Calculated properties

ordered Cd₀.₅Hg₀.₅Se₀.₅Te₀.₅ (P3m1) by DFT (PBEsol) -> E_form -0.30 eV/atom
TaNbMo (I4/mmm) by DFT (PBEsol) -> E_form -0.07 eV/atom
Sc₃RuGa₃Ge₂ (P-62m) by DFT (r2SCAN) -> E_form -0.78 eV/atom
VGe (P2₁3) by PET-OMAD-S (machine-learned potential) -> E_form -0.35 eV/atom
ordered Ba₀.₅Sr₀.₅In₀.₂₅Ga₀.₇₅Al (I4mm) by PET-OMat-S (machine-learned potential) -> E_form -0.37 eV/atom
Eu₂Pd₃ (Immm) by DFT (PBEsol) -> E_form -0.69 eV/atom
Y₂Sc₆O (Fm-3m) by hybrid DFT (HSE06) (remark: doubtful: it includes the strain energy of another functional's geometry) -> E_form -0.52 eV/atom
TaCu3 (Pm-3m) by DFT (PBEsol) -> E_form 0.36 eV/atom